Calculated properties

At the rev-vdW-DF2 level, the reaction IrF* → Ir* + F* on Ir(111) precovered with 3.9 C per nm² (1.03 nm² cell) (remark: this method missed its lab check on clean surfaces' barriers; the saddle has no imaginary mode on a rigid slab; the layer rearranges into a higher form than its reference, and a lower one may exist; the search may have missed a lower arrangement of the layer) shows an intrinsic activation energy of the surface step, from the adsorbed reactant of 1.71 eV, a reverse activation energy relative to the separately adsorbed products of 0.35 eV and a transition-state destabilization relative to the clean surface, both energies referenced to the gas (positive = less stable) of 0.28 eV. According to RPBE//rev-vdW-DF2, BH$_3$* → BH$_2$* + H* on Ru(0001) precovered with 11.8 F/nm² (lateral cell area: 1.02 nm²) (remark: the barrier may be too high, as the path starts above the reactants' lowest state) has an intrinsic activation energy of the surface step, from the adsorbed reactant of 1.44 eV, a reverse activation energy relative to the separately adsorbed products of 0.96 eV and a transition-state destabilization relative to the clean surface, both energies referenced to the gas (positive = less stable) of 2.97 eV. According to rev-vdW-DF2, *CF$_2$C(O)CC(CF$_3$)O → *CF$_3$C(O)CC(CF)O + *F on theta-CuAl$_2$(001) (Al-terminated) (remark: this method missed its lab check; the surface itself rearranges) has an intrinsic activation energy of the surface step, from the adsorbed reactant of 0.33 eV. At the r²SCAN+rVV10//rev-vdW-DF2 level, Ti(N(CH$_3$)$_2$)4* → Ti(N(CH$_3$)$_2$)3* + N(CH$_3$)$_2$* on the Al-terminated Al$_3$Ti(110) surface (remark: the same calculation in rev-vdW-DF2 missed its lab check; the barrier may be too low, as DFT didn't follow the whole path) shows an intrinsic activation energy of the surface step, from the adsorbed reactant of 0.55 eV and an energy of the activated complex relative to the reactant in the gas phase of -1.16 eV. At the RPBE//rev-vdW-DF2 level, the reaction AlH2(Cp)* → AlH2* + (Cp)* on Al/Sc-terminated Al3Sc(111) shows an intrinsic activation energy of the surface step, from the adsorbed reactant of 0.22 eV and an energy of the activated complex relative to the reactant in the gas phase of -0.51 eV. According to optB88-vdW//rev-vdW-DF2, the reaction Ni(Me-amd)2* → Ni(CH3NC(CH2)NCH3)(Me-amd)* + H* on Si-terminated NiSi2(111) (Me-amd: N,N'-dimethylacetamidinate) (remark: the same calculation in rev-vdW-DF2 missed its lab check) has an intrinsic activation energy of the surface step, from the adsorbed reactant of 1.01 eV and an energy of the activated complex relative to the reactant in the gas phase of -3.09 eV. At the optB88-vdW//rev-vdW-DF2 level, decomposition of adsorbed CHCHCCHCHCHC to adsorbed CCHCHCHC and adsorbed C$_2$H$_2$ on the Rh(111) surface (remark: the same calculation in rev-vdW-DF2 missed its lab check) shows an intrinsic activation energy of the surface step, from the adsorbed reactant of 1.10 eV. According to rev-vdW-DF2, *SiH$_2$N(C(CH$_3$)(NCH$_3$))(CH$_3$) → *Me-amd + *SiH$_2$ on NiSi(111) (Ni/Si-term.) (Me-amd: N,N'-dimethylacetamidinate) (remark: this method missed its lab check) has an intrinsic activation energy of the surface step, from the adsorbed reactant of 0.91 eV. According to rev-vdW-DF2, MoO$_2$Cl$_2$* → MoO$_2$Cl* + Cl* on the Si-terminated (10$\bar{1}$1) surface of hexagonal MoSi$_2$ (remark: this method missed its lab check) has an intrinsic activation energy of the surface step, from the adsorbed reactant of 0.19 eV and an energy of the activated complex relative to the reactant in the gas phase of -3.12 eV. According to rev-vdW-DF2, SiH$_2$Cl$_2$(ads) → SiHCl$_2$(ads) + H(ads) on TiSi$_2$(111) (C54 phase, Si termination, Br precoverage 8.8 nm⁻²) (lateral cell area: 1.36 nm²) (remark: this method missed its lab check on clean surfaces' barriers; the surface itself rearranges; the layer rearranges into a lower form than its reference; the layer has a lower arrangement that the search missed; counts from the reactant's rearranged layer; the top may be too high, as its layer is in a higher form than the reactant's; the search may have missed a lower arrangement of the layer; may include a further rebuilding of the surface; the layer is metastable) has an intrinsic activation energy of the surface step, from the adsorbed reactant of 1.81 eV. According to rev-vdW-DF2, C$_2$H$_5$(a) → C$_2$H$_4$(a) + H(a) on CoSi$_2$(110)-Co/Si (remark: this method missed its lab check; the barrier may be too low, as DFT didn't follow the whole path) has an intrinsic activation energy of the surface step, from the adsorbed reactant of 0.71 eV. At the RPBE//rev-vdW-DF2 level, Ti(NH$_2$)(a) → Ti(NH)(a) + H(a) on TiN(100)-N/Ti (remark: the barrier may be too low, as DFT didn't follow the whole path) shows an intrinsic activation energy of the surface step, from the adsorbed reactant of 0.87 eV. According to r²SCAN+rVV10//rev-vdW-DF2, C$_2$H$_2$(a) → 2 CH(a) over Co(0001) (remark: the same calculation in rev-vdW-DF2 missed its lab check) has an intrinsic activation energy of the surface step, from the adsorbed reactant of 1.60 eV and an energy of the activated complex relative to the reactant in the gas phase of -1.51 eV. At the optB88-vdW//rev-vdW-DF2 level, the reaction Ir(CH3C(O)CHC(CH2)O)(acac)* → Ir(acac)* + CH3C(O)CHC(CH2)O* on Si-terminated IrSi(011) (axes b < a < c) (acac: acetylacetonate) (remark: the same calculation in rev-vdW-DF2 missed its lab check; the barrier may be too low, as DFT didn't follow the whole path; the barrier may be far too high, as the path may not begin at the reactant's lowest pose) shows an intrinsic activation energy of the surface step, from the adsorbed reactant of 0.87 eV. At the rev-vdW-DF2 level, the reaction MoCp(CO)(NO)* → MoCp(NO)* + CO* on Mo(111) (remark: this method missed its lab check; a reactant or product has no intact minimum; further bonds break past the saddle) shows an intrinsic activation energy of the surface step, from the adsorbed reactant of 0.12 eV. According to rev-vdW-DF2, the W(110) surface reaction AlH(N(CH$_3$)$_3$) → AlH + N(CH$_3$)$_3$ (all species adsorbed) (remark: this method missed its lab check) has an intrinsic activation energy of the surface step, from the adsorbed reactant of 1.13 eV.